In experiments on Al0.25Ga0.75N (alloy), the optical gap is 4.2 eV (film, nanostructure, 10 K, approximate absorption edge, waveguide layer in GaN quantum dot heterostructure, photoluminescence excitation). At the DFT-r2SCAN level, gallium aluminum nitride (Ga3AlN4) (P-43m) (-0.8% uniaxial strain along [001]) shows a computed band gap of 2.78 eV.
At the SevenNet-l3i5 (machine-learned potential) level, TiV3CN3 (Pm-3m) shows a shear modulus (Hill average) of 88.93 GPa, a Young's modulus (Hill average) of 241.7 GPa, an elastic constant C11 of 524.8 GPa, an elastic constant C12 of 166.3 GPa, an elastic constant C44 of 53.33 GPa and a Poisson's ratio (Hill average) of 0.359.